compound; space group; case; theory; remark; result; experimental value
Sn4CdTe5; P-6m2; -; PET-MAD-S 1.6 (machine-learned potential); -; average volume per atom 38.7 Å3/atom; -
MnIn12; Im-3; -; vdW-DF-cx; -; total magnetic moment per atom 0.27 Bohr magnetons per atom; -
TaW2Pb; Ama2; -; SevenNet-0 (machine-learned potential); doubtful: it relaxed to a cell whose proportions differ from the given one's by over 8%; average volume per atom 18.3 Å3/atom; -
La2AuCu; Pmc21; -; r2SCAN meta-GGA; -; "a 4.747 Å; unit-cell parameter b 5.796 Å; lattice parameter c 7.666 Å; crystallographic density D_x 8.476 g/cm3; average nearest-neighbour interatomic distance 2.951 Å"; -
Ru5Ni2Si2Ge2; P3m1; -; DFT (PBEsol); -; heat of formation -0.24 eV per atom; -
PbMgSSe; P2/m; -; HSE06 hybrid DFT; doubtful: it includes the strain energy of another functional's geometry; heat of formation -0.86 eV per atom; -
U2NiZnSn2; P-6m2; -; DFT (PBEsol); -; "a 4.825 Å; lattice parameter c 5.722 Å; crystallographic density D_x 12.05 g/cm3; average nearest-neighbour interatomic distance 2.748 Å"; -
MgRh4Al3; I4/mmm; -; DFT (PBEsol); -; heat of formation -0.98 eV per atom; -
KNaPH; P3m1; uniaxially strained by +3% along [11-20]; HSE06 hybrid DFT; -; average strain perpendicular to the loading direction -0.532 %; -
stannic oxide; P21/c; -; r2SCAN meta-GGA; -; CBM effective mass 0.25 m_0; SnO2 (P42/mnm): electron mass 0.3 m_e (density-of-states)
BZO; P21/m; constrained to the BaTiO3 lattice; HSE06+BSE; -; refractive index at λ = 589 nm from the Bethe–Salpeter equation 1.955; -
Sr2CdAg4Ga3; P-4m2; -; r2SCAN meta-GGA; -; density of states N(E) averaged over approximately E_F ± 0.2 eV 0.492 states/eV per atom; -